Computed values

compound; system; theory; remark; Ni 2p3/2 BE shift from the substrate signal [eV]; initial-state Ni 2p3/2 chemical shift referenced to the substrate signal [eV]; final-state contribution to the Ni 2p3/2 core-level shift relative to the substrate peak [eV]
bare NiSi(010), in the setting Pnma, whose b is the shortest axis; "surface Ni atom (bonded to 4 Si, and to Cl of the adsorbate; 0.2 Å above the adsorbate-free surface's top heavy atom) beside intact adsorbed TaCl5, coverage 0.89 per nm²"; r2SCAN ΔSCF on r2SCAN+rVV10 geometries; "its lab check passed, but had no case like this; the thin slab distorts; the surface is metastable, as it has a lower form; at best metastable, as a reacted form is lower"; -0.82; -0.74; -0.08